hexagonal CsCdCl3 (P63/mmc)
functional: r2SCAN+rVV10
computed Kane energy E_P of the lowest direct interband transition: 0.00 eV

Ba3ZnMoO7 (Cmcm)
functional: r²SCAN
computed Kane energy E_P of the lowest direct interband transition: 0.00 eV

Cs2Ge2Se5 (C2/c)
functional: r2SCAN+rVV10
computed Kane energy E_P of the lowest direct interband transition: 0.00 eV

In₂SiS₃ (P1̄)
functional: r2SCAN+rVV10
computed Kane energy E_P of the lowest direct interband transition: 0.48 eV

InNbO₃ (I4₁md)
functional: r²SCAN
computed Kane energy E_P of the lowest direct interband transition: 0.83 eV

β-tellurium(IV) oxide (Pbca)
functional: r²SCAN
computed Kane energy E_P of the lowest direct interband transition: 0.00 eV

Na2BeTe2 (Ibam)
functional: r2SCAN+rVV10
computed Kane energy E_P of the lowest direct interband transition: 0.00 eV

Na₂MgCdP₂ (Ibam)
functional: r2SCAN+rVV10
computed Kane energy E_P of the lowest direct interband transition: 2.93 eV
computed absorption onset offset E_onset − E_g: 0.15 eV